Calculated properties

crystal & space group & system & theory & remark & result \\
\hline
Ta8Pt & I4/mmm & (100) surface, 19.2 Å film & optB88-vdW & - & density of states within about 0.2 eV of the Fermi energy 0.879 states/eV per atom \\
BaAu5 & P6/mmm & - & rev-vdW-DF2 & - & density of states within about 0.2 eV of the Fermi energy 0.392 states/eV per atom \\
VTi$_{2}$HfO$_{8}$ & Cm & point defect S$_{\mathrm{O}}$ (site 2 of 8), site fraction 1/32 & r2SCANh & - & computed E$_{LUMO}$ − E$_{HOMO}$ 2.086 eV; net spin magnetisation per cell 4 μB; maximum site-projected spin moment 0.820 μB \\
In$_{7}$Te$_{10}$ & R32 & point defect S$_{\mathrm{Te}}$ (site 2 of 5), site fraction 1/20 & DD-RSH-CAM & - & computed maximum gap around the Fermi energy 1.766 eV; computed E$_{LUMO}$ − E$_{HOMO}$ 1.766 eV \\
ordered In$_{0.25}$Al$_{0.75}$As$_{0.125}$P$_{0.125}$Sb$_{0.75}$ & Cm & - & SevenNet-0 (machine-learned potential) & - & isotropic aggregate V$_{P}$ 4.083 km/s; S-wave velocity of the polycrystalline material 1.980 km/s; Debye temperature derived from elastic moduli 214.7 K \\
A15 AuTa$_{3}$ & - & point defect As$_{\mathrm{Au}}$, site fraction 1/8 & r²SCAN & - & density of states within about 0.4 eV of the Fermi energy 0.970 states/eV per atom \\
AuPt$_{2}$La$_{2}$ & P4/mbm & (101) facet, slab thickness = 12.1 Å & vdW-DF2 & doubtful & density of states within about 0.2 eV of the Fermi energy 0.612 states/eV per atom \\
Cu$_{6}$Sc$_{5}$Mg & Immm & - & PET-OMat-S (machine-learned potential) & - & ΔE$_{f}$ -0.3 eV atom⁻¹ \\